Simulation summary

r²SCAN run on intermetallic Pt2Ni8Ga (C2/m), (110) face, 3.5 Å thin film finished: D(E) averaged from about 0.2 eV below to about 0.2 eV above EF = 0.857 states/eV per atom, spin polarization ratio near the Fermi energy = -53.56 %, largest atomic spin magnetic moment = 0.929 μB